Ca2SbI (R-3m) was studied in revTPSS, where its formation energy equals -1.36 eV per atom.

HfZrCTe (P6₃mc, no. 186) was studied in LDA+SOC (remark: doubtful: it includes the strain energy of another functional's geometry), where its formation energy equals -0.97 eV per atom.

Within r2SCAN+D3(BJ), CdBeZn₂S₄ (P3m1, no. 156) is found to have a formation energy of -0.97 eV per atom.

Within DFT (LDA), CaSrSb (I4/mmm, no. 139) is found to have a formation energy of -0.88 eV per atom.